Crystal	Symmetry	Functional	Formation energy from the elements [eV per atom]
orthorhombic Ba2SnTiO6	No. 38	DFT-PBE	-2.67
Pd2CuSn	P3m1	PET-OMat-S (machine-learned potential)	0.00